DFT results

| compound | space group | system | functional | remark | result |
|---|---|---|---|---|---|
| InZn$_{4}$Ag$_{3}$La$_{2}$ | P$\bar{4}$m2 | neutral indium antisite on the silver site (5-fold site), 30-site supercell, all Δμ = 0 relative to the elemental phases | HSE06 | doubtful: it includes the strain energy of another functional's geometry | defect formation energy -0.44 eV |
| BeMg$_{3}$Ge$_{4}$P$_{8}$ | C2 | - | mBJ | - | m$_{h}$* (harmonic average over directions) 0.406 m0; median optical transition energy E$_{med}$ 5.133 eV |
| (10$\bar{1}$0) AgCo$_{2}$ surface | P$\bar{3}$m1 | 9.1-Å-thick slab | HSE06 | doubtful: the cells may be in different spin or electronic states, so their differences needn't come from the stated change | work function 4.43 eV |
| RhV$_{2}$C | P6$_{3}$/mmc | - | r²SCAN | - | ΔH$_{f}$ -0.58 eV atom⁻¹ |
| (001) SnGaMn surface | I4/mmm | 6.1-Å-thick slab | PET-OMat-S (machine-learned potential) | - | surface formation energy 0.56 J/m^2 |
| (11$\bar{2}$0) NaKTeBr$_{6}$ surface | P312 | 11.0-Å-thick slab | r²SCAN | - | computed min. direct gap 1.152 eV |
| Pt4NiAl4Co | Amm2 | - | PBEsol | - | magnetization M 0.02 μB per atom |
| half-Heusler IrHfSb | F$\bar{4}$3m | yttrium substituting for hafnium, 1/16 substitution | PBEsol | - | ΔE$_{sub}$ 0.24 eV |
| Sn$_{5}$Ge$_{5}$Si$_{2}$ | Cm | neutral silicon antisite on the germanium site (next to 2 Ge and 2 Sn), 36-site supercell | PBEsol | doubtful: it relaxed to a cell whose proportions differ from the given one's by over 8% | electronic DOS in a window of about ±0.4 eV centered on the Fermi energy 0.106 states/eV per atom |
| CrPdP | P-62m | (10-10) surface, 21.9 Å film | HISS | - | computed E$_{gap}$ 0.00 eV |
| Zr3Fe2Rh | - | (110) film, about 9 Å thick ({110} on the underlying cubic axes) | PBEsol | - | work function 4.13 eV |
| LaPt3Sn | P2 | Al substituting for Sn, 1 in 6 | HISS | - | electronic DOS in a window of about ±0.4 eV centered on the Fermi energy 0.337 states/eV per atom |
| MgAg8In2 | C2/m | (110) surface, 8.1 Å film | LDA | doubtful: it includes the strain energy of another functional's geometry | surface formation energy 1.40 J/m^2 |
| Al$_{3}$B$_{3}$N$_{3}$Sb$_{2}$P | P31m | - | PBEsol | - | ΔH$_{f}$ -0.41 eV atom⁻¹ |
| (010) NiPt$_{6}$Co$_{2}$ surface | Fmmm | 16.8-Å-thick slab | BEEF-vdW | - | magnetization M 0.79 μB per atom |
| Ca3Pt3Cu | Cmcm | - | r²SCAN | - | unit-cell parameter a 4.235 Å; b lattice parameter 10.22 Å; length of lattice vector c 13.78 Å |